First-principles data

sudburyite (PdSb) (space group P63/mmc) by r2SCAN meta-GGA → principal plasma energy ratio ħω_p,mid/ħω_p,max 1, flat-surface solar absorptance 28 %, visible light transmission (VLT) at 10 nm film thickness 29 %, plasmonic figure of merit −ε′/ε″ at 633 nm 1.00, optical reflectance for 633 nm light 73 %, difference in reflectivity between polarization directions at a wavelength of 633 nm 7 points
Sc4SiS2 (space group C2/m, monoclinic) by r2SCAN meta-GGA → principal plasma energy ratio ħω_p,mid/ħω_p,max 0.86, flat-surface solar absorptance 51 %, visible light transmission (VLT) at 200 nm film thickness 0.00 %, plasmonic figure of merit −ε′/ε″ at 555 nm 0.12, optical reflectance for 555 nm light 46 %, difference in reflectivity between polarization directions at a wavelength of 555 nm 7 points
Ta5Ge3 (space group I4/mcm) by r2SCAN meta-GGA → principal plasma energy ratio ħω_p,mid/ħω_p,max 1, flat-surface solar absorptance 44 %, visible light transmission (VLT) at 200 nm film thickness 0.00 %, plasmonic figure of merit −ε′/ε″ at 555 nm 0.00, optical reflectance for 555 nm light 50 %, difference in reflectivity between polarization directions at a wavelength of 555 nm 4 points
Fe7Ni3 (space group C2/m, monoclinic) by r2SCAN meta-GGA → principal plasma energy ratio ħω_p,mid/ħω_p,max 0.99, flat-surface solar absorptance 34 %, visible light transmission (VLT) at 10 nm film thickness 25 %, plasmonic figure of merit −ε′/ε″ at 250 nm 0.74, optical reflectance for 250 nm light 55 %, difference in reflectivity between polarization directions at a wavelength of 250 nm 1 points
RhCu2Ga7 (space group P4/mnc, tetragonal) by r2SCAN meta-GGA → principal plasma energy ratio ħω_p,mid/ħω_p,max 1, flat-surface solar absorptance 32 %, visible light transmission (VLT) at 10 nm film thickness 11 %, plasmonic figure of merit −ε′/ε″ at 532 nm 0.312, optical reflectance for 532 nm light 67 %, difference in reflectivity between polarization directions at a wavelength of 532 nm 1 points
Hf4Zn2O (space group C2/m) by r2SCAN meta-GGA → principal plasma energy ratio ħω_p,mid/ħω_p,max 0.58, flat-surface solar absorptance 47 %, visible light transmission (VLT) at 200 nm film thickness 0.00 %, plasmonic figure of merit −ε′/ε″ at 555 nm 0.00, optical reflectance for 555 nm light 46 %, difference in reflectivity between polarization directions at a wavelength of 555 nm 4 points
BiPdS (space group P2_13, cubic) by r2SCAN meta-GGA → principal plasma energy ratio ħω_p,mid/ħω_p,max 1, flat-surface solar absorptance 49 %, visible light transmission (VLT) at 10 nm film thickness 27 %, plasmonic figure of merit −ε′/ε″ at 633 nm 0.00, optical reflectance for 633 nm light 49 %, difference in reflectivity between polarization directions at a wavelength of 633 nm 0 points
Nb3Bi (space group Pm-3n, cubic) by r2SCAN meta-GGA → principal plasma energy ratio ħω_p,mid/ħω_p,max 1, flat-surface solar absorptance 40 %, visible light transmission (VLT) at 10 nm film thickness 14 %, plasmonic figure of merit −ε′/ε″ at 633 nm 0.00, optical reflectance for 633 nm light 57 %, difference in reflectivity between polarization directions at a wavelength of 633 nm 0 points
Hf5Sn4 (space group P63/mcm) by r2SCAN meta-GGA → principal plasma energy ratio ħω_p,mid/ħω_p,max 0.62, flat-surface solar absorptance 47 %, plasmonic figure of merit −ε′/ε″ at 1550 nm 0.00, optical reflectance for 1550 nm light 59 %, difference in reflectivity between polarization directions at a wavelength of 1550 nm 9 points
CaCuBi (space group P63/mmc) by r2SCAN meta-GGA (remark: only rough, in a semimetal) → principal plasma energy ratio ħω_p,mid/ħω_p,max 1
Ti5Mo3 (space group Pmm2) by r2SCAN meta-GGA → principal plasma energy ratio ħω_p,mid/ħω_p,max 0.88, flat-surface solar absorptance 37 %, visible light transmission (VLT) at 200 nm film thickness 0.00 %, plasmonic figure of merit −ε′/ε″ at 555 nm 0.05, optical reflectance for 555 nm light 56 %, difference in reflectivity between polarization directions at a wavelength of 555 nm 5 points
CaRhBi2 (space group P4/nmm) by r2SCAN meta-GGA → principal plasma energy ratio ħω_p,mid/ħω_p,max 1, flat-surface solar absorptance 35 %, visible light transmission (VLT) at 10 nm film thickness 36 %, plasmonic figure of merit −ε′/ε″ at 633 nm 0.64, optical reflectance for 633 nm light 64 %, difference in reflectivity between polarization directions at a wavelength of 633 nm 21 points
HfCu6Al6 (space group Immm, orthorhombic) by r2SCAN meta-GGA → principal plasma energy ratio ħω_p,mid/ħω_p,max 0.84, flat-surface solar absorptance 38 %, visible light transmission (VLT) at 10 nm film thickness 21 %, plasmonic figure of merit −ε′/ε″ at 633 nm 0.09, optical reflectance for 633 nm light 58 %, difference in reflectivity between polarization directions at a wavelength of 633 nm 10 points
Ti2CS (space group P6_3/mmc, hexagonal) by r2SCAN meta-GGA → principal plasma energy ratio ħω_p,mid/ħω_p,max 1, flat-surface solar absorptance 47 %, visible light transmission (VLT) at 10 nm film thickness 36 %, plasmonic figure of merit −ε′/ε″ at 633 nm 0.00, optical reflectance for 633 nm light 51 %, difference in reflectivity between polarization directions at a wavelength of 633 nm 5 points
Zr3RuO (space group Cmcm) by r2SCAN meta-GGA → principal plasma energy ratio ħω_p,mid/ħω_p,max 0.87, flat-surface solar absorptance 45 %, visible light transmission (VLT) at 10 nm film thickness 23 %, plasmonic figure of merit −ε′/ε″ at 633 nm 0.00, optical reflectance for 633 nm light 52 %, difference in reflectivity between polarization directions at a wavelength of 633 nm 11 points
L12 Zr3In by r2SCAN meta-GGA → principal plasma energy ratio ħω_p,mid/ħω_p,max 1, flat-surface solar absorptance 38 %, visible light transmission (VLT) at 10 nm film thickness 21 %, plasmonic figure of merit −ε′/ε″ at 633 nm 0.07, optical reflectance for 633 nm light 56 %, difference in reflectivity between polarization directions at a wavelength of 633 nm 0 points